At the DFT-r2SCAN level, Ca2La4Bi3 (I4/mmm) shows a net magnetization of 0.00 μB/atom. According to DFT-r2SCAN, SrGe$_{2}$ (Cmcm, No. 63) has a net magnetization of 0.00 μB/atom. At the r²SCAN+rVV10 level, B3 BeS shows a net magnetization of 0.00 μB/atom. According to r²SCAN+rVV10, As3PTeS4 (P-1) has a net magnetization of 0.00 μB/atom. According to r²SCAN+rVV10, NaPdBr₃ (R3̄) has a net magnetization of 0.00 μB/atom. At the HSE06+D3 level, BaBeHBr$_{3}$ (P2$_{1}$/c, No. 14) shows a net magnetization of 0.00 μB/atom. According to DFT-r2SCAN, SrMn$_{2}$SiP (P4/mmm, No. 123) has a net magnetization of 0.00 μB/atom. At the DFT-r2SCAN level, K$_{4}$LiIO$_{6}$ (C2/m, No. 12) shows a net magnetization of 0.00 μB/atom. At the r²SCAN+rVV10 level, CaMg$_{3}$I$_{8}$ (P$\bar{3}$m1, No. 164) shows a net magnetization of 0.00 μB/atom. At the r²SCAN+rVV10 level, Rb3SbSe4 (I-43m) shows a net magnetization of 0.00 μB/atom. According to DFT-r2SCAN, MnNiGa$_{2}$ (I4/mmm, No. 139) has a net magnetization of 0.00 μB/atom. At the DFT-r2SCAN level, LuNi$_{2}$ Laves phase (Fd$\bar{3}$m, No. 227) shows a net magnetization of 0.00 μB/atom. According to DFT-r2SCAN, Ba$_{2}$Cr$_{3}$O$_{4}$Cl$_{2}$ (I4/mmm, No. 139) (remark: the magnetic order is undecided) has a net magnetization of 0.00 μB/atom. At the r²SCAN+rVV10 level, Zr$_{2}$SbN$_{2}$ (I4/mmm, No. 139) shows a net magnetization of 0.00 μB/atom. At the DFT-r2SCAN level, ThCrH$_{8}$ (Amm2, No. 38) shows a net magnetization of 0.19 μB/atom. According to DFT-r2SCAN, YPt2SnSi (P4/nmm) has a net magnetization of 0.00 μB/atom.